DFT results

- 4H-SiC, substitutional vanadium impurity at the silicon site neighboring a substitutional beryllium impurity at the silicon site, 4H polytype, charge -2, spin 1/2, on the hexagonal site of Si and the quasi-cubic site of Si, about Cs symmetry, nucleus: V with 4 C at 1.85 to 2.09 Å, part of the defect and with the most spin: PBEsol on HSE06 geometries (remark: transition-metal guests' couplings missed their lab check; the orbital term is left out, and may be large) isotropic ⁵¹V hyperfine coupling a -71.3 MHz, axial ⁵¹V hyperfine coupling b (A∥ = a + 2b) -80.8 MHz